First-principles data

Within RPBE//rev-vdW-DF2, the reaction SiHOCH(CH3)2* → SiOCH(CH3)2* + H* on Si-terminated C54-TiSi2(111) is found to have an activation energy from the adsorbed reactant of 0.71 eV.
AlHI* → AlH* + I* on Al/Rh-terminated RhAl(110) was studied in RPBE//rev-vdW-DF2 (remark: a bond is so stretched that an adsorbate may be little more than its pieces), where its activation energy from the adsorbed reactant equals 0.79 eV.
Within RPBE//rev-vdW-DF2, the reaction Ru(chd)(CO)3* → Ru(cyclo[CH2CHCHCHCHCH])(CO)3* + H* on Ru/Si-terminated CsCl-type RuSi(110) (chd: 1,3-cyclohexadiene) (remark: the barrier may be too low, as DFT didn't follow the whole path; the reactant is unbound in this method, so this means little) is found to have an activation energy from the adsorbed reactant of 1.02 eV.
N₂H₄* → NH₂NH* + H* on Ir(111) precovered with 7.8 F/nm² (1.03 nm² cell) was studied in RPBE//rev-vdW-DF2 (remark: the barrier may be too high, as the path starts above the reactants' lowest state), where its activation energy from the adsorbed reactant equals 1.71 eV, its activation energy of the reverse reaction from the separately adsorbed products equals 1.10 eV and its transition-state energy relative to that on the clean surface, both referenced to the gas phase equals -0.92 eV.
the reaction cyclo[CCHCHCHCH]* → cyclo[CCCHCHCH]* + H* on Mo(111) was studied in r²SCAN+rVV10//rev-vdW-DF2 (remark: the same calculation in rev-vdW-DF2 missed its lab check), where its activation energy from the adsorbed reactant equals 0.35 eV.
scission of TiI₃* into TiI₂* and I* on γ-TiAl(110) terminated by Al was studied in rev-vdW-DF2 (remark: this method missed its lab check), where its activation energy from the adsorbed reactant equals 0.32 eV.
Within RPBE//rev-vdW-DF2, the reaction CH2OH* → CH2* + OH* on Si-terminated Mo5Si3(110) is found to have an activation energy from the adsorbed reactant of 0.52 eV.
the reaction NiO(acac)* → Ni(acac)* + O* on Ni(111) (acac: acetylacetonate) was studied in optB88-vdW//rev-vdW-DF2 (remark: the same calculation in rev-vdW-DF2 missed its lab check), where its activation energy from the adsorbed reactant equals 0.25 eV.